[r2SCAN] Cu (Fm-3m), Mn-Cl complex formed by replacing two Cu atoms with one Mn and one Cl, supercell of 108 sites, relaxed pair distance 4.99 Å, unrelaxed 5.05 Å, 1 shared host neighbour (remark: this method missed its lab check on indium's pairs in Cu and Ag): binding energy of the complex (positive if association is favoured) = 0.028 eV
[r2SCAN molecular dynamics] initially bare W(110), then modified (added Cl: 7.1 per nm²), recoil ejection of WCl from the surface, kick along the outward normal to the group WCl as a whole with ligands that it shared with its neighbours, which has 10 W-W, 1 W-Cl and 2 Cl-W bonds to the surface and whose W lies 1.93 Å below the highest atom, 0.85 nm² cell at 0 K, one trajectory after a recoil of 12.68 eV: surface-normal KE of WCl at 16.15 fs = 11.25 eV, surface-normal KE of WCl at 33.79 fs = 8.59 eV, surface-normal KE of WCl at 53.72 fs = 6.47 eV, surface-normal KE of WCl at 76.16 fs = 4.84 eV, surface-normal KE of WCl at 101.92 fs = 3.29 eV, surface-normal KE of WCl at 136.14 fs = 1.91 eV
[RPBE] In hopping along the Cu/TiN coincidence interface (Cu(111) ∥ TiN(111), N-terminated), 4:3 surface unit cells, twist angle 30°, in-plane strain in TiN of -2.4% and -2.4% (remark: the same calculation in r2SCAN missed its lab check; an idealized interface): segregation energy relative to the most stable site in bulk Cu (negative = favourable) = -0.16 eV
[r2SCAN+rVV10] O on Se's site beside O on Se's site across the layer in free-standing monolayer 2H-MoSe2 (remark: not checked against measurements): formation enthalpy of the neutral defect with respect to O2(g) and Se(s) = -3.30 eV
[ωB97X-D3(BJ)] GeCl4 + CH3C(O)OH → GeCl3OC(CH3)(O) + HCl protolysis transition state in the gas phase, singlet pathway: imaginary-mode wavenumber (magnitude) = 539 cm-1, Hirshfeld charge of the first reactant fragment = -0.14 e
[ωB97M-V/C-PCM//B3LYP-D4] Al-Sb bond breaking by HCl(aq) in AlSb modeled as an AlCl2(H2O)-SbH2 cluster, microsolvated by 3 additional H2O, c(preassociated etchant) = 1 mol/L, direct path without an adduct (remark: this method missed its lab check; includes the metal's uptake of water; the metal may hold too few waters): Gibbs free energy of the reactant complex relative to the separated reactants at 25 °C = 7.2 kJ/mol, free energy of TS1 (H transfer) relative to isolated reactants at 25 °C = 41.4 kJ/mol, ΔG(separated reactants → intermediate) at 25 °C (bond intact, no new groups on the metal other than aqua ligands) = -73.7 kJ/mol, Gibbs energy of the second transition state relative to the separated reactants, Al–Cl forms and Al–Sb breaks, 25 °C = -15.8 kJ/mol, relative Gibbs energy of the post-reaction complex (25 °C, separated reactants as zero) = -89.9 kJ/mol
[HSE06 on r2SCAN geometries] 4H-SiC (P63mc) with Ti on 1.56% of the C sites (7.6×10²⁰ cm⁻³), periodic array of neutral dopants, site beside 4 Si (quasi-cubic), at the undoped r2SCAN lattice, site symmetry m, no spin-orbit coupling (remark: not checked against measurements): center of gravity of the titanium d level in the conduction band referenced to the valence band maximum = 3.53 eV, energy above the valence band edge of the bottom of the conduction-band Ti d level = 3.29 eV, upper edge of the titanium d resonance in the conduction band with respect to the valence-band maximum = 3.95 eV, electron filling of the titanium d level resonant with the conduction band = 0.0 %, percentage titanium character of the resonant Ti d level in the conduction band = 40 %
[r2SCAN with HSE06 band edges] PbZrO3 (Pbam), Al on Pb's site, on the 4h site with 8 O neighbours at a mean 2.73 Å (remark: the host's gap is unsure; the carriers probably lie mostly on the host's atoms; this method missed its lab check): charge-state transition level (−1/+1) referenced to the VBM = 3.33 eV, charge-state transition level (−1/+1) under the CBM = 0.52 eV
[r2SCAN] amorphous InGaZnO_x (In/Ga/Zn molar ratio 5/1/3), O atom (bonded to 2 In and 1 Zn; 3.06 Å from the defect) at an O vacancy with one H 2.5 Å away (charge -1; as H on metal; the missing O was bonded to 3 In and 1 Zn; the metals nearest to the vacant site are In at 1.6 Å, In at 1.8 Å, Zn at 2.7 Å, In at 2.7 Å and In at 3.3 Å) (remark: not checked against measurements; a learned potential made the glass; metals trap two of the electrons, and in HSE06 such forms are almost never as stable as charge +1; without the cell's charged background, about 0.2 eV higher per unit of positive charge; with the core hole its sign may differ): O 1s XPS binding energy shift (initial-state approximation) referenced to the mean of all O sites in the defect-free film = -0.17 eV, initial-state contribution to the O 1s binding energy shift, referenced to the same atom with no defect present = 0.05 eV
[r2SCAN] Pt vacancy on Si-terminated I4/mmm Pt2Si(110), unreconstructed, termination with the lowest surface energy (remark: this method missed its lab check on pure metals' adatoms; may not be converged with the cell's size): diffusion barrier E_m perpendicular to [-110] = 1.21 eV, sum of formation and migration energies for diffusion across [-110], stoichiometric composition at 300 °C = 1.68 eV
[optB86b-vdW] bilayer of PtSSe (Se-Pt-S from the bottom) on PtSSe (S-Pt-Se from the bottom) in AbC AcB stacking, stacking sequence read from the bottom up, capital letters denote anions (remark: not checked against measurements): vacuum-aligned VBM (upper-side vacuum) = -6.103 eV, conduction band minimum relative to the top vacuum level = -5.152 eV
[RPBE//r2SCAN+rVV10] amorphous Ta2O5 with an areal OH density of 4.7 groups/nm², reaction O-H* + O-AlMeCl* → (O)2AlCl* + CH4 (later ligand exchange; following O-H* + AlMe2Cl → O-AlMeCl* + CH4; the grafted Al is bonded to one O and two OH of the surface), slab model with a 1.27 nm² lateral cell (remark: r2SCAN+rVV10 missed its lab check on barriers; one patch of a glass that a learned potential made): E_a = 0.96 eV, energy barrier of the reverse surface reaction, from adsorbed products = 1.49 eV
[r2SCAN ΔSCF on r2SCAN+rVV10 geometries] hydroxylated (0001) surface of hexagonal La2O3 with 10.0 OH groups per nm², surface O atom (bonded to H and 2 La, and to Al of the adsorbate; 0.2 Å above the adsorbate-free surface's top heavy atom) beside the adsorbed product of the step O-AlCl2* + H2O → O-AlCl(OH)* + HCl (earlier: AlCl3 monomer binds at O-H and loses Cl as HCl), adsorption density 0.83 nm⁻² (remark: its lab check passed, but had no case like this; one of several forms of this termination; the surface is metastable, as it has a lower form; the product may have lower forms; a little less sure, as it converged slowly): BE(O 1s) relative to E_vac of the surface prior to adsorption (single-line experimental calibration) = 535.76 eV
[r2SCAN on HSE06 geometries] α-quartz SiO2, defect pair of N incorporated on the O sublattice and a Li interstitial, +1 charge state, S = 1/2, symmetry close to C1: integrated spin density summed over all Li sites = 0.00 electrons, integrated spin density summed over all N sites = 0.85 electrons, integrated spin density summed over all O sites = 0.14 electrons, integrated spin density summed over all Si sites = 0.00 electrons
[r2SCAN + T-matrix] beta-Ga2O3 (C2/m), S on O's site, threefold (two octahedral Ga neighbors) O site, charge +2, S relaxed off the site (remark: not checked against measurements; the defect's scattering is probably a little low; a charged defect's resonance can depend on the cell's size): lowest phonon resonance frequency (sharp or broad resonance) in the scattering phase shifts = 2.7 THz
[rev-vdW-DF2] CO adsorbed on Mo(321) precovered with 18.9 O per nm², 1.11 nm² cell (remark: the surface itself rearranges; the layer rearranges into a higher form than its reference, and a lower one may exist; an adsorbed state may be short-lived; the layer has a lower arrangement that the search missed; may include a further rebuilding of the surface): net Bader charge of the adsorbate = -0.07 e, work function shift upon adsorption = -0.59 eV, highest-frequency harmonic mode of the adsorbate = 2063 cm-1
[PBEsol on r2SCAN geometries] Ga interstitial in a-Pd80Si20, starting positions at the largest voids, after relaxation, mean over sites (remark: the same calculation in r2SCAN missed its lab check; a learned potential made the glass; other atoms move most in some hops; single hops understate the barrier to diffusion): E_m of the easiest single hop = 0.87 eV
[r2SCAN] zircon-type HfSiO4, defect pair of P incorporated on the Si sublattice and P incorporated on the Si sublattice, charge 0, C1 symmetry, atom: the defect's P with the shorter distance to its nearest O, with 4 O as neighbours (remark: the structure may be metastable in r2SCAN): Einstein wavenumber ν̃_E in the stiffest direction with the remaining atoms held fixed = 813 cm-1, Einstein wavenumber along the intermediate principal axis (all other atoms fixed) = 709 cm-1, lowest vibrational wavenumber from the single-atom partial Hessian (all other atoms frozen) = 701 cm-1
[r2SCAN+rVV10] monoclinic (P21/c) HfO2 with Ba on 6.25% of the cation sites and Nb on 12.5% of the cation sites, stress-free, one quasi-random Hf26Nb4Ba2O64 cell: mean static dielectric constant at fixed strain = 20.4, minimum principal value of the static relative permittivity tensor at fixed strain = 16.2, intermediate principal static dielectric constant (strain-clamped) = 21.9, ε_max^S (static, largest principal value) = 23.2
[PBE0-D3(BJ) on r2SCAN+rVV10 geometries] amorphous SiOCN with 11% H (modelled as Si40O40N18C10H14), reaction Si-O + HBr → Si-Br + H-O of one molecule with one Si-O bond, at one 1.63 Å bond picked for a low transition state, with the attacked Si bonded to 4 O, and the leaving O to 2 Si at an angle of 156° to the bond (remark: the same calculation in r2SCAN+rVV10 missed its lab check on reaction energies; the glass is a bond-switching model): E(product) − E(empty glass) − E(free molecule) = -0.07 eV
[HSE06 ΔSCF on r2SCAN+rVV10 geometries] clean (-111)-oriented monoclinic HfO2 surface, O atom (bonded to C) of intact adsorbed CO, adsorption density 0.76 nm⁻² (remark: its lab check passed, but had no case like this; less sure, as electrons probably drifted into a level that the hole pulls down): BE(O 1s) relative to E_vac of the surface prior to adsorption (single-line experimental calibration) = 541.09 eV, O 1s core-level shift with respect to the substrate line = 5.60 eV
[ωB97M-V//ωB97X-D3(BJ)] gaseous Zr(OMe)3(OSiMe3), name: trimethoxo(trimethylsiloxo)zirconium (remark: not checked against measurements): IP_vert = 9.69 eV, adiabatic ionisation energy = 8.78 eV
[harmonic transition-state theory on rev-vdW-DF2] CH2CO* dissociation into CH2* and CO* on the Al/Ru-terminated RuAl(110) surface (remark: this method missed its lab check on barriers; the saddle is mainly another motion than the bond's breaking): log10 k_f(200 °C) in s⁻¹ = 6.6, log10 k_f(300 °C) in s⁻¹ = 7.8, log10 k_f(400 °C) in s⁻¹ = 8.6, log10(k_rev/s⁻¹) at 300 °C, per site at unit coverages = 0.5, base-10 logarithm of the reactive sticking coefficient at 300 °C = 0.0
[r2SCAN+rVV10//rev-vdW-DF2] reaction Rh(cod)(Cp)* → Rh(Cp)* + cod* on Rh(111) precovered with 7.6 CO per nm², 1.57 nm² cell, cod: 1,5-cyclooctadiene (remark: the same calculation in rev-vdW-DF2 missed its lab check on clean surfaces' barriers; the barrier may be too high, as the path starts above the reactants' lowest state; any barrier to entering the layer is left out; DFT didn't follow the whole path; the slab's lower magnetic state isn't used): apparent activation barrier, referenced to the gas-phase reactant = -0.67 eV